Simulation summary

* monoclinic ZrO$_2$ (#14), Mg$_{\mathrm{Zr}}$–Ta$_{\mathrm{Zr}}$, charge -2, spin 1/2, about C1 symmetry, nucleus: Zr with 7 O at 2.06 to 2.28 Å, 3.45 Å from the atom with the most spin: HSE06 (remark: not checked against measurements) ⁹¹Zr nuclear quadrupole coupling constant (NQCC) -23.5 MHz, quadrupolar asymmetry parameter η$_Q$ 0.14